DFT results

| Crystal | System | Functional | Remark | d_F-Ta [Å] | r(F_ads–Al_surf) [Å] | z coordinate relative to the highest non-hydrogen atom of the slab without adsorbate [Å] |
|---|---|---|---|---|---|---|
| am-Al2O3 with a surface OH concentration of 7.2 per nm² | F atom (bonded to Ta, and to Al of the surface) of intact adsorbed TaF5, coverage 0.90 per nm² | r2SCAN+rVV10 | one small patch, and a learned potential made the glass; the surface is metastable, as it has a lower form; a bond of the surface opens | 2.15 | 1.79 | -0.2 |